Calculated properties

rev-vdW-DF2 predicts that Rh(211) with adsorbed cyclo-CH₂CH₂CH₂CH₂CH₂CH₂CH₂CH (remark: this method missed its lab check) has a ΔE_f [CH₄(g)/H₂(g) reference] of 4.87 eV.

HSE06 (relaxed in HSE06) gives fluorine interstitial (F_i) in low-density amorphous InGaZnO₄, density 5.24 g/cc (site where it relaxes to a fluoride ion in the -1 charge state, d(F–Zn) = 2.21 Å, d(F–In) = 2.22, 2.63 Å, E_F = E_C, μ_F = ½E(F₂)) (remark: a learned potential made the glass; not checked against measurements; one site in one model) a formation energy in charge state -1 of -3.52 eV.

optB88-vdW//rev-vdW-DF2 predicts that SiBrI(ads) on HfSi(210) (Si-term., b < c < a) (remark: the same calculation in rev-vdW-DF2 missed its lab check) has a formation energy ΔE_f with respect to gaseous HBr, SiH₄, HI and H₂ of -3.21 eV.

optB88-vdW//rev-vdW-DF2 gives SiICH₂CHCH₂ on Si-terminated RhSi(011) in the MnP structure, indexed with b < a < c (remark: the same calculation in rev-vdW-DF2 missed its lab check) a formation energy ΔE_f with respect to gaseous CH₄, SiH₄, HI and H₂ of 0.22 eV.

RPBE//rev-vdW-DF2 gives Ti(CH₂)Cl₃ on Al-terminated Al₃Ti(110) (remark: the same calculation in rev-vdW-DF2 missed its lab check; some starts fell apart, so it may be short-lived) a ΔE_f [Ti(s), CH₄(g), HCl(g), H₂(g) reference] of -3.18 eV.

hybrid DFT (HSE06) gives F on O's site in amorphous In-Ga oxide (In:Ga = 1:5) (at an O site originally bonded to Ga at 1.85 Å, Ga at 1.87 Å, Ga at 1.95 Å, Fermi level at the conduction band minimum, against ½F2 and ½O2) (remark: a learned potential made the glass; not checked against measurements; one site in one model; may include the glass's own relaxation) a formation energy in charge state +1 of -0.26 eV.

RPBE//rev-vdW-DF2 predicts that Al(N(CH3)2) adsorbed on Mo(110) (remark: the same calculation in rev-vdW-DF2 missed its lab check) has a ΔE_f [Al(s), CH₄(g), NH₃(g), H₂(g) reference] of 1.49 eV.

r2SCAN+rVV10//rev-vdW-DF2 predicts that CoO(CH₂CHCH₂) on Co(0001) (remark: the same calculation in rev-vdW-DF2 missed its lab check) has a ΔE_f [Co(s), CH₄(g), H₂O(g), H₂(g) reference] of 2.53 eV.

optB88-vdW//rev-vdW-DF2 predicts that Al/Ni-terminated NiAl(110) with adsorbed CH₂CC (remark: the same calculation in rev-vdW-DF2 missed its lab check) has a ΔE_f [CH₄(g)/H₂(g) reference] of 4.35 eV.

DD-PBE0 gives interstitial O in amorphous In-Ga-Zn oxide (In:Ga:Zn = 4:2:3) (mean over sites, Fermi level at the conduction band minimum, against ½O2) (remark: a learned potential made the glass; not checked against measurements, and a related check on crystals missed) a formation energy in charge state 0 of 0.90 eV and a formation energy in charge state -2 of -1.41 eV.

optB88-vdW//rev-vdW-DF2 predicts that CH₂CHCHCH adsorbed on C54-TiSi₂(111) with Si termination (remark: the same calculation in rev-vdW-DF2 missed its lab check; the surface itself rearranges) has a ΔE_f [CH₄(g)/H₂(g) reference] of 3.82 eV.

rev-vdW-DF2 gives cyclo[C(CH2CH3)(SiH)CHCHCHCH] adsorbed on Si-terminated NiSi2(111) (remark: this method missed its lab check) a ΔE_f (vs. CH₄(g), SiH₄(g), H₂(g)) of 5.89 eV.

r2SCAN+rVV10//rev-vdW-DF2 gives CHCHCHCHCH on Cu(111) (remark: the same calculation in rev-vdW-DF2 missed its lab check) a ΔE_f [CH₄(g)/H₂(g) reference] of 6.88 eV.

HISS predicts that N on O's site in amorphous In-Zn oxide (In:Zn = 2:1) (at an O site originally bonded to In at 2.09 Å, In at 2.09 Å, In at 2.12 Å, Fermi level at the conduction band minimum, against ½N2 and ½O2) (remark: a learned potential made the glass; not checked against measurements, and a related check on crystals missed; a single hole may be bound too weakly; one site in one model) has a formation energy in charge state 0 of 4.59 eV.

rev-vdW-DF2 predicts that SiBrCH₃ on Si-terminated TaSi₂(10-12) (remark: this method missed its lab check) has a formation energy ΔE_f with respect to gaseous CH₄, SiH₄, HBr and H₂ of -1.27 eV.

optB88-vdW//rev-vdW-DF2 predicts that Mo((CH3)3CNH2)((CH3)3CN)N adsorbed on Mo/N-terminated β-Mo2N(001) (remark: the same calculation in rev-vdW-DF2 missed its lab check) has a ΔE_f [Mo(s), CH₄(g), NH₃(g), H₂(g) reference] of 2.91 eV.

rev-vdW-DF2 gives CH3CCHCCH2 adsorbed on Co/Si-terminated CoSi(100) (remark: this method missed its lab check) a ΔE_f [CH₄(g)/H₂(g) reference] of 4.45 eV.

r2SCAN+rVV10//rev-vdW-DF2 predicts that Ni(acac) adsorbed on Ni(111) (acac: acetylacetonate) (remark: the same calculation in rev-vdW-DF2 missed its lab check) has a ΔE_f [Ni(s), CH₄(g), H₂O(g), H₂(g) reference] of 5.33 eV.

r2SCAN+rVV10//rev-vdW-DF2 predicts that atomic Al adsorbed on Al/Co-terminated CoAl(110) (remark: the same calculation in rev-vdW-DF2 missed its lab check; the slab's lower magnetic state isn't used) has a ΔE_f (reference: Al(s)) of -0.54 eV.

DFT (r2SCAN) gives V_O near the interface of SiO₂ on Si₀.₇₅Ge₀.₂₅(001), Si₀.₇₅Ge₀.₂₅ lattice-matched in plane to Si (a-SiO₂, distance to interface 2: 5.6 Å, site coordination: 2 Si, E_F = E_VBM(Si₀.₇₅Ge₀.₂₅), reference: O₂ molecule) (remark: one site in one model; not checked against measurements) a defect formation energy in charge state 0 of 5.85 eV.

r2SCAN+rVV10//rev-vdW-DF2 predicts that CH3CH2O adsorbed on Ru(0001) (remark: the same calculation in rev-vdW-DF2 missed its lab check) has a ΔE_f (vs. CH₄(g), H₂O(g), H₂(g)) of 0.72 eV.

DD-PBE0 predicts that substitutional F at the O site in a-InGaZnO with In:Ga:Zn = 5:1:6 (O site coordinated by two In (2.03, 2.09 Å) and two Zn (2.05, 2.44 Å) in the pristine host, Fermi level at CBM, relative to ½F₂ and ½O₂) (remark: a learned potential made the glass; not checked against measurements; one site in one model) has a formation energy in charge state +1 of -1.16 eV and a formation energy in charge state -1 of 0.17 eV.

hybrid DFT (HSE06) gives the O₂ interstitial in amorphous Ga₂O₃ (E_F = E_CBM, with respect to O₂(g), site bordering a void, geometry at charge 0: spin-triplet O₂, both O atoms without metal bonds) (remark: a learned potential made the glass; not checked against measurements, and a related check on crystals missed; without dispersion; one site in one model) a formation energy in charge state 0 of 0.55 eV, a formation energy in charge state -1 of -0.60 eV and a formation energy in charge state -2 of -1.71 eV.

HSE06 (relaxed in HSE06) predicts that a substitutional nitrogen impurity (N_O) in amorphous In₂O₃ (O site with In nearest neighbors at 2.12, 2.15, 2.17 and 2.47 Å before doping, E_C − E_F = 0, energies referred to ½N₂ and ½O₂) (remark: a learned potential made the glass; not checked against measurements, and a related check on crystals missed; one site in one model) has a formation energy in charge state 0 of 4.59 eV and a formation energy in charge state -1 of 4.13 eV.

hybrid DFT (HSE06) predicts that oxygen vacancy near the Al₂O₃/Ge(001) interface (3.4 Å into the amorphous Al2O3 from interface 2, the lower (001) face of Ge against Al2O3, at a site bonded to 3 Al, Fermi level at the VBM of Ge, against O2 molecules) (remark: one site in one model; a nearby site is lower; a lower state of another sort isn't counted; includes a wider rearrangement of the stack; not checked against measurements) has a defect formation energy in charge state 0 of 6.36 eV.

DFT (r2SCAN) predicts that interstitial H near the interface of amorphous Al2O3 on β-Ga2O3(-201) (1.1 Å into the amorphous Al2O3 from interface 2, bonded to 1 O at charge +1, bonded to 1 Ga at charge -1, Fermi level at the VBM of β-Ga2O3, against H2 molecules) (remark: one site in one model; the H stays a proton, with its electrons on the stack's own atoms; not checked against measurements) has a defect formation energy in charge state 0 of 1.93 eV.

RPBE//rev-vdW-DF2 gives Ir(C2H4)Cp adsorbed on Ir(211) (remark: the same calculation in rev-vdW-DF2 missed its lab check) a formation energy, ΔE_form, using solid Ir, CH₄ gas and H₂ gas as references of 7.56 eV.

DD-PBE0 gives F-doped amorphous Ga-Zn-O (one F_O, Ga:Zn = 1:1) (where the host O had bonds of 1.79 Å to Ga and 1.90 and 1.95 Å to Zn, Fermi level at the bottom of the conduction band, with respect to 1/2 F₂ and 1/2 O₂) (remark: a learned potential made the glass; not checked against measurements; one site in one model; includes a lasting rearrangement of the glass) a formation energy in charge state -1 of -0.11 eV.

hybrid DFT (HSE06) predicts that extra H atom at an interstitial site near the amorphous HfO₂/amorphous InGa₃Zn₂O₈ interface (0.9 Å into the amorphous InGa3Zn2O8 from interface 1, bonded to 1 O at charge +1, bonded to 1 O at charge -1, Fermi level at the VBM of amorphous InGa3Zn2O8, against H2 molecules) (remark: one site in one model; not checked against measurements) has a defect formation energy in charge state +1 of -3.63 eV.

r2SCAN+rVV10//rev-vdW-DF2 gives CNH₂(ads) on hex. MoSi₂(10-11) (Si-term.) (remark: the same calculation in rev-vdW-DF2 missed its lab check) a ΔE_f (vs. CH₄(g), NH₃(g), H₂(g)) of 1.53 eV.

hybrid DFT (HSE06) predicts that extra H atom at an interstitial site near the amorphous Al₂O₃/amorphous In₃GaZn₂O₈ interface (on the a-In₃GaZn₂O₈ side, 6.8 Å from interface 2, bonds: 1 O at charge +1, 1 In and 1 Zn at charge -1, Fermi level at the valence band maximum of a-In₃GaZn₂O₈, chemical potential from H₂ molecules) (remark: one site in one model; not checked against measurements) has a defect formation energy in charge state +1 of -3.57 eV and a defect formation energy in charge state -1 of 3.45 eV.

DFT (r2SCAN) predicts that the +2 charge state of a peroxide created by self-trapping of holes in a-Ga-Zn-O (Ga-to-Zn ratio of 1 to 2) (within a few Å of an O site at E_V, original Zn–O bond distances 1.81/1.89/1.89 Å, E_F = E_C, relative to the defect-free film) (remark: a learned potential made the glass; not checked against measurements, and a related check on crystals missed; one site in one model; the holes would rather be in the valence band) has a formation energy in charge state +2 of 3.55 eV.